{"compound": "wurtzite GaN", "space_group": "P63mc", "system": "As on N's site next to Ca on Ga's site, charge +3, atom: Ca with 6 N at 2.21 to 2.49 Å, 4 Ga at 2.47 to 2.82 Å and 1 As at 2.62 Å, part of the defect", "method": "r2SCAN meta-GGA", "ground-state q_Bader(Ca) [e]": 1.35}
{"compound": "corundum (Al2O3)", "system": "Ca–H defect pair (Ca_Al–H_i), charge 0, atom: Ca with 6 O at 2.07 to 2.37 Å, part of the defect", "method": "r2SCAN meta-GGA", "ground-state q_Bader(Ca) [e]": 1.50}